| compound | symmetry | method | result |
|---|---|---|---|
| ZnFr4P2 | R-3m, #166 | r2SCAN+SOC | valence-band spin splitting 0.00 meV; spin-splitting parameter α of the valence band 0.00 eV Å; energy separation of the spin-split conduction bands 0.00 meV; spin-splitting strength α in the conduction band 0.00 eV Å |
| MgLa2O2Se2 | P-4m2, #115 | r2SCAN+SOC | valence-band spin splitting 1 meV; spin-splitting parameter α of the valence band 0.08 eV Å; energy separation of the spin-split conduction bands 0.00 meV |
| BiTlLi2Cl6 | R-3, #148 | r2SCAN+SOC | valence-band spin splitting 0.00 meV; spin-splitting parameter α of the valence band 0.00 eV Å; energy separation of the spin-split conduction bands 0.00 meV; spin-splitting strength α in the conduction band 0.00 eV Å |
| Cu4(NH3)(CN2)2 | P63mc, #186 | r2SCAN+SOC | valence-band spin splitting 0.00 meV; spin-splitting parameter α of the valence band 0.08 eV Å; energy separation of the spin-split conduction bands 5 meV |
| Rb2FrSb | Fm-3m, #225 | r2SCAN+SOC | valence-band spin splitting 0.00 meV; spin-splitting parameter α of the valence band 0.00 eV Å; energy separation of the spin-split conduction bands 0.00 meV; spin-splitting strength α in the conduction band 0.00 eV Å |
| BaRbCl3 | R3c, #161 | r2SCAN+SOC | valence-band spin splitting 0.00 meV; energy separation of the spin-split conduction bands 0.00 meV |
| Ti3MgLa2Ca2O12 | P21/c, #14 | r2SCAN+SOC | valence-band spin splitting 0.00 meV; spin-splitting parameter α of the valence band 0.00 eV Å; energy separation of the spin-split conduction bands 0.00 meV; spin-splitting strength α in the conduction band 0.00 eV Å |
| C11H15N3O3 | P-1 | r2SCAN+SOC | valence-band spin splitting 0.00 meV; spin-splitting parameter α of the valence band 0.00 eV Å; energy separation of the spin-split conduction bands 0.00 meV; spin-splitting strength α in the conduction band 0.00 eV Å |
| TaCoO4 | C2/m, #12 | r2SCAN+SOC | valence-band spin splitting 0.00 meV; spin-splitting parameter α of the valence band 0.00 eV Å; energy separation of the spin-split conduction bands 0.00 meV; spin-splitting strength α in the conduction band 0.00 eV Å |
| C8H5F | P21/c, #14 | r2SCAN+SOC | valence-band spin splitting 0.00 meV; spin-splitting parameter α of the valence band 0.00 eV Å; energy separation of the spin-split conduction bands 0.00 meV; spin-splitting strength α in the conduction band 0.00 eV Å |
| PbAgLiBr4 | Imma, #74 | r2SCAN+SOC | valence-band spin splitting 0.00 meV; spin-splitting parameter α of the valence band 0.00 eV Å; energy separation of the spin-split conduction bands 0.00 meV; spin-splitting strength α in the conduction band 0.00 eV Å |
| Zn2CdK2O4 | C2/m, #12 | r2SCAN+SOC | valence-band spin splitting 0.00 meV; spin-splitting parameter α of the valence band 0.00 eV Å; energy separation of the spin-split conduction bands 0.00 meV; spin-splitting strength α in the conduction band 0.00 eV Å |
| Ga3Cs | I-4m2, #119 | r2SCAN+SOC | valence-band spin splitting 30 meV; energy separation of the spin-split conduction bands 4 meV |
| OsHg2Na2O6 | C2/m, #12 | r2SCAN+SOC | valence-band spin splitting 0.00 meV; spin-splitting parameter α of the valence band 0.00 eV Å; energy separation of the spin-split conduction bands 0.00 meV; spin-splitting strength α in the conduction band 0.00 eV Å |
| Ca2SiO3Cl2 | I4/m | r2SCAN+SOC | valence-band spin splitting 0.00 meV; spin-splitting parameter α of the valence band 0.00 eV Å; energy separation of the spin-split conduction bands 0.00 meV; spin-splitting strength α in the conduction band 0.00 eV Å |
| cubic double perovskite WMgBa2O6 | - | r2SCAN+SOC | valence-band spin splitting 0.00 meV; spin-splitting parameter α of the valence band 0.00 eV Å; energy separation of the spin-split conduction bands 0.00 meV; spin-splitting strength α in the conduction band 0.00 eV Å |
| BiLi6Sb | R-3m, #166 | r2SCAN+SOC | valence-band spin splitting 0.00 meV; spin-splitting parameter α of the valence band 0.00 eV Å; energy separation of the spin-split conduction bands 0.00 meV; spin-splitting strength α in the conduction band 0.00 eV Å |
| K2Cs2OBr2 | I4/mmm, #139 | r2SCAN+SOC | valence-band spin splitting 0.00 meV; spin-splitting parameter α of the valence band 0.00 eV Å; energy separation of the spin-split conduction bands 0.00 meV; spin-splitting strength α in the conduction band 0.00 eV Å |
| CdSn2Cl6 | C2/m | r2SCAN+SOC | valence-band spin splitting 0.00 meV; spin-splitting parameter α of the valence band 0.00 eV Å; energy separation of the spin-split conduction bands 0.00 meV; spin-splitting strength α in the conduction band 0.00 eV Å |
| C7H3N2NaO6 | P3121 | r2SCAN+SOC | valence-band spin splitting 0.00 meV; energy separation of the spin-split conduction bands 0.00 meV |
| K2PtC6N6 | P-31m, #162 | r2SCAN+SOC | valence-band spin splitting 0.00 meV; spin-splitting parameter α of the valence band 0.00 eV Å; energy separation of the spin-split conduction bands 0.00 meV; spin-splitting strength α in the conduction band 0.00 eV Å |
| CuCsS4 | P212121, #19 | r2SCAN+SOC | valence-band spin splitting 7 meV; energy separation of the spin-split conduction bands 4 meV |
| BaAg2SiS4 | I222 | r2SCAN+SOC | valence-band spin splitting 0.00 meV; energy separation of the spin-split conduction bands 0.00 meV |
| BiAg2KCl6 | R3, #146 | r2SCAN+SOC | valence-band spin splitting 8 meV; spin-splitting parameter α of the valence band 0.15 eV Å; energy separation of the spin-split conduction bands 59 meV |
| Ga2SrTe4 | I422, #97 | r2SCAN+SOC | valence-band spin splitting 0.00 meV; spin-splitting parameter α of the valence band 0.10 eV Å; energy separation of the spin-split conduction bands 0.00 meV; spin-splitting strength α in the conduction band 0.07 eV Å |
| AgTeOF3 | P42/n, #86 | r2SCAN+SOC | valence-band spin splitting 0.00 meV; spin-splitting parameter α of the valence band 0.00 eV Å; energy separation of the spin-split conduction bands 0.00 meV; spin-splitting strength α in the conduction band 0.00 eV Å |
| GaAuTe | P21/c, #14 | r2SCAN+SOC | valence-band spin splitting 0.00 meV; spin-splitting parameter α of the valence band 0.00 eV Å; energy separation of the spin-split conduction bands 0.00 meV; spin-splitting strength α in the conduction band 0.00 eV Å |
| C24H16Cd2N18 | P-1, #2 | r2SCAN+SOC | valence-band spin splitting 0.00 meV; spin-splitting parameter α of the valence band 0.00 eV Å; energy separation of the spin-split conduction bands 0.00 meV; spin-splitting strength α in the conduction band 0.00 eV Å |
| NH4B3H8 | Cmcm, #63 | r2SCAN+SOC | valence-band spin splitting 0.00 meV; spin-splitting parameter α of the valence band 0.00 eV Å; energy separation of the spin-split conduction bands 0.00 meV; spin-splitting strength α in the conduction band 0.00 eV Å |
| C6H20I4N2O2Pb | P21/c, #14 | r2SCAN+SOC | valence-band spin splitting 0.00 meV; spin-splitting parameter α of the valence band 0.00 eV Å; energy separation of the spin-split conduction bands 0.00 meV; spin-splitting strength α in the conduction band 0.00 eV Å |
| RbHgBrF2 | P21/m | r2SCAN+SOC | valence-band spin splitting 0.00 meV; spin-splitting parameter α of the valence band 0.00 eV Å; energy separation of the spin-split conduction bands 0.00 meV; spin-splitting strength α in the conduction band 0.00 eV Å |
| C12H18CdN10O10P2 | P-1, #2 | r2SCAN+SOC | valence-band spin splitting 0.00 meV; spin-splitting parameter α of the valence band 0.00 eV Å; energy separation of the spin-split conduction bands 0.00 meV; spin-splitting strength α in the conduction band 0.00 eV Å |